First-principles data

When Cr at the bcc Mo Σ5 (210)[001] symmetric tilt GB (substitutional for Mo in the GB plane, 0.89 nm² per solute) is calculated with r2SCAN meta-GGA (remark: this method missed its lab check), the segregation energy from a substitutional site in bulk Mo (negative if bound) is -0.46 eV.
When Ga segregated to the coincidence interface between Mo(001) and TiN(001) (solute at the most compressed of the Mo sites, 0.79 nm² of interface per solute, matching 8:9 surface unit cells, rotated 45°, TiN at -0.7% and -0.7% strain) is calculated with r2SCAN meta-GGA (remark: not checked against measurements; an idealized interface, with no sites tried inside the TiN), the segregation energy from a substitutional site in bulk Mo (negative if bound) is 0.01 eV.